Within PET-OMat-S (machine-learned potential), Hf3ZrTi4Pd4 (space group I4mm) is found to have an energy of formation of -0.47 eV/atom.